* aqueous [Sn(C2H7O7P2)(H2O)4]⁺, roughly square pyramidal, singlet, ligand bound by 1 phosphoryl O, protonated at alcohol O and phosphoryl O ×3; ligand, in any protonation state: 1-hydroxyethane-1,1-diphosphonate: B3LYP-D4/C-PCM with no outer waters bond length Sn–O(phosphoryl) 2.191 angstrom, shortest tin–water bond length 2.289 angstrom, length of the longest tin–water bond 2.872 angstrom